| Formula | Space group | Functional | Result |
|---|---|---|---|
| Al₂Ag₂Y | #139 | r²SCAN | nearest neighbours (Al–Al) 2.51 Å; nearest neighbours (Ag–Al) 2.58 Å; nearest neighbours (Y–Al) 3.31 Å |
| ZnRh₂Ti₃ | #123 | r²SCAN | nearest neighbours (Ti–Rh) 2.66 Å; nearest neighbours (Ti–Zn) 2.71 Å |
| NpTl₂CsI₈ | #2 | r²SCAN+U | nearest neighbours (Np–I) 2.98 Å; nearest neighbours (I–I) 3.32 Å; nearest neighbours (Tl–I) 3.42 Å; nearest neighbours (Cs–I) 4.03 Å |
| MnBi₂Br₈ | #12 | r²SCAN+U+rVV10 | nearest neighbours (Mn–Br) 2.68 Å; nearest neighbours (Bi–Br) 2.86 Å |
| CoFe₁₄V | #65 | r²SCAN | nearest neighbours (Fe–Co) 2.46 Å; nearest neighbours (Fe–Fe) 2.46 Å; nearest neighbours (V–Fe) 2.48 Å |
| AlMnCrB₂ | #38 | r²SCAN | nearest neighbours (B–B) 1.75 Å; nearest neighbours (Cr–B) 2.16 Å; nearest neighbours (Mn–B) 2.17 Å; nearest neighbours (Al–B) 2.24 Å |
| PbFe₁₃Pr₆ | #140 | r²SCAN | nearest neighbours (Fe–Fe) 2.43 Å; nearest neighbours (Pr–Fe) 3.09 Å; nearest neighbours (Pr–Pb) 3.42 Å |
| PaPtK₂O₆ | #225 | r²SCAN | nearest neighbours (Pt–O) 1.97 Å; nearest neighbours (Pa–O) 2.15 Å; nearest neighbours (K–O) 2.92 Å |
| Mn₉Ta₂Hf | #166 | r²SCAN | nearest neighbours (Mn–Mn) 2.42 Å; nearest neighbours (Ta–Mn) 2.83 Å; nearest neighbours (Hf–Mn) 2.88 Å |
| TbAu2Si2 | I4/mmm | r²SCAN | nearest neighbours (Si–Si) 2.29 Å; nearest neighbours (Au–Si) 2.54 Å; nearest neighbours (Tb–Si) 3.22 Å |
| Pt₂PaCsSb₂ | #164 | r²SCAN+rVV10 | nearest neighbours (Pt–Sb) 2.64 Å; nearest neighbours (Pa–Pt) 2.99 Å; nearest neighbours (Cs–Sb) 3.81 Å |
| PbCaTl₂O₆ | #146 | r²SCAN | nearest neighbours (Pb–O) 2.17 Å; nearest neighbours (Tl–O) 2.19 Å; nearest neighbours (Ca–O) 2.29 Å |
| Ag₂Ca₃Ge₃ | #63 | r²SCAN | nearest neighbours (Ge–Ge) 2.48 Å; nearest neighbours (Ag–Ge) 2.63 Å; nearest neighbours (Ca–Ge) 3.13 Å |
| CrMoO4 | I41md | r²SCAN+U | nearest neighbours (Mo–O) 1.91 Å; nearest neighbours (Cr–O) 1.97 Å |
| Mo₂FeTe₄ | #1 | r²SCAN+rVV10 | nearest neighbours (Fe–Te) 2.61 Å; nearest neighbours (Mo–Mo) 2.64 Å; nearest neighbours (Mo–Te) 2.68 Å |
| GaZn₃Rh₄ | #123 | r²SCAN | nearest neighbours (Rh–Ga) 2.58 Å; nearest neighbours (Rh–Zn) 2.58 Å |
| WOTe₇Br₅ | #54 | r²SCAN+rVV10 | nearest neighbours (W–O) 1.75 Å; nearest neighbours (W–Br) 2.51 Å; nearest neighbours (Te–Te) 2.76 Å; nearest neighbours (Te–Br) 3.27 Å |
| GaIr₂Mg | #225 | r²SCAN | nearest neighbours (Ir–Ga) 2.63 Å; nearest neighbours (Mg–Ir) 2.63 Å |
| Ti4Co | I4/m | r²SCAN | nearest neighbours (Ti–Co) 2.59 Å |
| MnPd2O6 | Pnnm | r²SCAN | nearest neighbours (Mn–O) 1.89 Å; nearest neighbours (Pd–O) 1.98 Å |
| CrY₂Rb₃Se₆ | #12 | r²SCAN+rVV10 | nearest neighbours (Cr–Se) 2.64 Å; nearest neighbours (Y–Se) 2.86 Å; nearest neighbours (Rb–Se) 3.34 Å |
| InZr₅Si₃ | #193 | r²SCAN | nearest neighbours (Zr–Si) 2.73 Å; nearest neighbours (Zr–In) 2.84 Å; nearest neighbours (Zr–Zr) 2.87 Å |
| Ir₄Ca₃Ge₄ | #71 | r²SCAN | nearest neighbours (Ir–Ge) 2.39 Å; nearest neighbours (Ca–Ir) 3.16 Å; nearest neighbours (Ca–Ge) 3.18 Å |
| GaAgSr | #194 | r²SCAN | nearest neighbours (Ag–Ga) 2.67 Å; nearest neighbours (Sr–Ag) 3.39 Å |